HSE06 predicts that a neutral La vacancy in LaPd5Al2 [I4/mmm] (32-atom cell) has a density of states within about 0.4 eV of the Fermi level of 0.283 states/eV per atom.
r2SCAN+SOC predicts that a neutral Pt vacancy (site 1 of 4) in Pt2Cu [P3m1] (36-atom cell) has a density of states within about 0.4 eV of the Fermi level of 0.775 states/eV per atom.
r2SCAN gives N substituting for C in Sc8C3Se3O [R-3m] (1 in 6) a density of states within about 0.4 eV of the Fermi level of 0.373 states/eV per atom.
r2SCAN+rVV10 gives a substitutional lead impurity at the gallium site (4-fold site) in Ba2Au4ZnGa3 [C222] (1/9 substitution) a density of states within about 0.4 eV of the Fermi level of 0.477 states/eV per atom.
r2SCAN gives TiAl2 [I41/amd] a density of states within about 0.4 eV of the Fermi level of 0.412 states/eV per atom.
optPBE-vdW predicts that a neutral gallium-on-yttrium antisite defect in YZn6Ga2 [P4/mmm] (supercell of 36 atoms) has a density of states within about 0.4 eV of the Fermi level of 0.274 states/eV per atom.
PBEsol predicts that Sc6BiO12 [R-3] has a density of states within about 0.4 eV of the Fermi level of 0.562 states/eV per atom, a shear modulus (Hill average) of 59.74 GPa, a Young's modulus (Hill average) of 159.0 GPa, an elastic constant C11 of 236.6 GPa, an elastic constant C12 of 133.3 GPa and an elastic constant C13 of 100.6 GPa.
r2SCAN predicts that a substitutional nitrogen impurity at the carbon site in Ti4AuZnC2 [P-6m2] (1/8 substitution) has a density of states within about 0.4 eV of the Fermi level of 0.610 states/eV per atom.
HISS predicts that the neutral lanthanum vacancy (9-fold site) in La3W2N6 [I4/mmm] (supercell of 33 atoms) has a density of states within about 0.4 eV of the Fermi level of 0.224 states/eV per atom.
MS0 gives a substitutional titanium impurity at the tantalum site in Zr2TaMoC4 [P1] (1/4 substitution) (remark: doubtful: the cells may differ in a second way, such as a distortion that only some of them made, so their differences needn't come from the stated change) a density of states within about 0.4 eV of the Fermi level of 0.318 states/eV per atom.
rVV10 predicts that Mo3VSe8 [P-6m2] has a density of states within about 0.4 eV of the Fermi level of 0.175 states/eV per atom, a spin polarisation near the Fermi level of -25.32 % and a largest spin moment on one atom of 0.924 μB.
r2SCAN+rVV10 gives the neutral zirconium vacancy in Zr2TiNi9 [P4/mmm] (supercell of 48 atoms) (remark: doubtful: the average over energy may be far from the value at the Fermi level itself, and can even change the other way) a density of states within about 0.4 eV of the Fermi level of 0.608 states/eV per atom.
rev-vdW-DF2 gives MnVSn2Se8 [P-1] (remark: not the ground state) a density of states within about 0.4 eV of the Fermi level of 0.563 states/eV per atom, a spin polarisation near the Fermi level of 37.30 % and a largest spin moment on one atom of 3.010 μB.
PBEsol gives Y2Sc4P2As3Sb [Cm] a density of states within about 0.4 eV of the Fermi level of 0.161 states/eV per atom, a shear modulus (Hill average) of 52.63 GPa, a Young's modulus (Hill average) of 131.3 GPa, a highest zone-centre vibration of the computed cell of 305.9 cm⁻¹, an energy of mixing from Sc6P2As3Sb and Y6P2As3Sb in the C2/m structure of 26.98 meV/atom and a Poisson's ratio (Hill average) of 0.248.
r2SCAN predicts that MgScSe2 [P-3m1] has a density of states within about 0.4 eV of the Fermi level of 0.343 states/eV per atom.
LDA gives a neutral Zr vacancy (site 2 of 3) in Zr3S4Te2 [P3m1] (36-atom cell) (remark: doubtful: the cell, or its vacuum, may be too small for this result) a density of states within about 0.4 eV of the Fermi level of 0.230 states/eV per atom.
r2SCAN+D3(BJ) predicts that the neutral tungsten vacancy (site 3 of 3) in W3VS7Te [P3m1] (supercell of 36 atoms) has a density of states within about 0.4 eV of the Fermi level of 0.162 states/eV per atom, a spin polarisation near the Fermi level of -32.87 %, a net spin moment of the cell of 2.998 μB and a largest spin moment on one atom of 0.898 μB.
optB88-vdW gives a substitutional yttrium impurity at the lanthanum site (next to 3 S and 3 Se) in La8AsSe4S3 [R-3m] (1/16 substitution) a density of states within about 0.4 eV of the Fermi level of 0.450 states/eV per atom.
PBEsol gives Mg15Sc [P-6m2] a density of states within about 0.4 eV of the Fermi level of 0.498 states/eV per atom.
BEEF-vdW gives a substitutional copper impurity at the magnesium site in MgAuAg3 [C2/c] (1/6 substitution) a density of states within about 0.4 eV of the Fermi level of 0.267 states/eV per atom.
PBEsol predicts that distrontium cuprate [Immm] has a density of states within about 0.4 eV of the Fermi level of 0.127 states/eV per atom.
HSE06 predicts that Fe2Si3 [P-3m1] has a density of states within about 0.4 eV of the Fermi level of 0.446 states/eV per atom.
HSE06 gives PdPt3Ge2 [Pmc21] a density of states within about 0.4 eV of the Fermi level of 0.142 states/eV per atom.
optB86b-vdW gives a substitutional bismuth impurity at the tin site (site 1 of 3) in Ba2Ir3AgSn4 [C222] (1/12 substitution) a density of states within about 0.4 eV of the Fermi level of 0.676 states/eV per atom.
optPBE-vdW gives inverse spinel iron(II,III) oxide a density of states within about 0.4 eV of the Fermi level of 1.187 states/eV per atom, a spin polarisation near the Fermi level of -23.11 % and a largest spin moment on one atom of 3.685 μB. Experimentally, Fe3O4 (Fd-3m) has an ordered moment of 3.82 μB (for Fe, A site, polarized neutron diffraction).
TM gives a substitutional hafnium impurity at the tantalum site (next to 8 W) in Ta4W3Ir [Pmmm] (4.17% Hf doping) a density of states within about 0.4 eV of the Fermi level of 0.534 states/eV per atom.
PBEsol predicts that a neutral silicon-on-tungsten antisite defect in WTi2Si2C5 [R3m] (supercell of 40 atoms) (remark: doubtful: the average over energy may be far from the value at the Fermi level itself, and can even change the other way) has a density of states within about 0.4 eV of the Fermi level of 0.258 states/eV per atom.
BEEF-vdW predicts that Pd substituting for Rh in MgZrRh [Pnma] (1 in 8) has a density of states within about 0.4 eV of the Fermi level of 0.636 states/eV per atom.
BEEF-vdW predicts that a substitutional cobalt impurity at the copper site (site 2 of 2) in MgCu2Zn10 [P-1] (1/4 substitution) has a density of states within about 0.4 eV of the Fermi level of 0.312 states/eV per atom.
PBEsol predicts that a substitutional arsenic impurity at the antimony site (5-fold site) in LaCu2Sb2 [Cmme] (1/12 substitution) has a density of states within about 0.4 eV of the Fermi level of 0.315 states/eV per atom.
HSE06 gives the neutral selenium vacancy in Y8As4PSe3 [R-3m] (supercell of 32 atoms) a density of states within about 0.4 eV of the Fermi level of 0.276 states/eV per atom.
EV93 predicts that the neutral tungsten vacancy (4-fold site) in W2V2S5Te3 [Pm] (supercell of 24 atoms) has a density of states within about 0.4 eV of the Fermi level of 0.531 states/eV per atom.